According to r²SCAN+rVV10, wurtzite Al0.83Sc0.17N alloyed with Y at 8.33% of the cation sites (stress-free, Al36Sc8Y4N48 SQS supercell, one configuration) has an effective coordination number of N of 3.7 and a mean bond length of N of 1.936 Å. According to r²SCAN ΔSCF on r²SCAN+rVV10 geometries, a C atom (in a molecule with no bond to the surface; bonded to 3 H and C) of intact adsorbed acetic acid on Si(100)(2×1) with 0.5 ML OH and 0.5 ML H paired on each dimer, with OH confined to one side of the row (areal coverage of 0.85 per square nanometer) (remark: at best metastable, as a reacted form is lower) has a core-level C 1s binding energy (from the vacuum level of the adsorbate-free surface, calibrated to one measured line) of 290.20 eV.